With r²SCAN+rVV10, we obtain for the ligand transfer F* + SiCl2(CH3)2 → Cl* + SiFCl(CH3)2, which hands Cl to a top Ga atom (originally bonded to 5 F) on GaF3(01-12) surface at its five-coordinated site (2.01 nm² surface cell) (remark: the ligand ends on another atom) a Cl-Ga distance in the product between the atoms that were meant to bond of 3.87 Å.